DFT results

With r2SCAN with HSE06 band edges, we obtain for S replacing N in hexagonal gallium(III) nitride (under the most favorable growth conditions for the defect) (remark: further charges may be stable) a formation energy (E$_F$ = E$_g$/2) of 0.85 eV.
Calculations on Nb replacing Ti in tetragonal perovskite lead titanium oxide (under the most favorable growth conditions for the defect) with r2SCAN with HSE06 band edges (remark: further charges may be stable) yield a formation energy (E$_F$ = E$_g$/2) of -0.26 eV.